DFT results

With r2SCAN shifted to the HSE06 gap, we obtain for Ag2Ta4O11 (#167) a refractive index in the long-wavelength limit of 2.21, a high-frequency dielectric constant ε_∞ of 4.89, an optical constant n at 589 nm of 2.27, a Δn (long-wavelength limit) of 0.080, a birefringence (λ = 589 nm) of 0.098 and an Abbe's number of 26.
With r2SCAN shifted to the HSE06 gap, we obtain for Ba4CePu3O12 (#229) a refractive index in the long-wavelength limit of 2.02, a high-frequency dielectric constant ε_∞ of 4.09, an optical constant n at 589 nm of 2.07, an Abbe's number of 27, a direct-transition absorption onset at α = 1 × 10⁴ cm⁻¹ of 3.70 eV and a computed absorption onset energy minus bandgap of 0.60 eV.
With r2SCAN+rVV10 shifted to the HSE06 gap, we obtain for Sr2SeS (P4/nmm) a refractive index in the long-wavelength limit of 2.13, a high-frequency dielectric constant ε_∞ of 4.53, an optical constant n at 589 nm of 2.22, a Δn (long-wavelength limit) of 0.001, a birefringence (λ = 589 nm) of 0.002 and an Abbe's number of 16.
Calculations on Ir2S2BrCl (#25) with r2SCAN+rVV10 shifted to the HSE06 gap yield a refractive index in the long-wavelength limit of 3.47, a high-frequency dielectric constant ε_∞ of 12.1, an optical constant n at 589 nm of 4.27, a Δn (long-wavelength limit) of 2.108, a birefringence (λ = 589 nm) of 3.756 and a direct-transition absorption onset at α = 1 × 10⁴ cm⁻¹ of 1.17 eV.
With r2SCAN shifted to the HSE06 gap, we obtain for LiEuGaF6 (P-31c) a refractive index in the long-wavelength limit of 1.46, a high-frequency dielectric constant ε_∞ of 2.15, an optical constant n at 589 nm of 1.48, a Δn (long-wavelength limit) of 0.008, a birefringence (λ = 589 nm) of 0.011 and a direct-transition absorption onset at α = 1 × 10⁴ cm⁻¹ of 4.35 eV.
Calculations on Li2PbGeS4 (#121) with r2SCAN shifted to the HSE06 gap with spin–orbit coupling yield a refractive index in the long-wavelength limit of 2.64, a high-frequency dielectric constant ε_∞ of 6.95, an optical constant n at 589 nm of 3.02, a Δn (long-wavelength limit) of 0.015, a birefringence (λ = 589 nm) of 0.107 and a direct-transition absorption onset at α = 1 × 10⁴ cm⁻¹ of 2.22 eV.
With r2SCAN+rVV10 shifted to the HSE06 gap, we obtain for Gd3BiO4I4 (#38) a refractive index in the long-wavelength limit of 2.26, a high-frequency dielectric constant ε_∞ of 5.12, an optical constant n at 589 nm of 2.35, a Δn (long-wavelength limit) of 0.132, a birefringence (λ = 589 nm) of 0.153 and an Abbe's number of 20.
Calculations on Bi2GaS4Cl (#12) with r2SCAN+rVV10 shifted to the HSE06 gap yield a refractive index in the long-wavelength limit of 3.01, a high-frequency dielectric constant ε_∞ of 9.04, an optical constant n at 589 nm of 3.34, a Δn (long-wavelength limit) of 0.234, a birefringence (λ = 589 nm) of 0.306 and a direct-transition absorption onset at α = 1 × 10⁴ cm⁻¹ of 2.47 eV.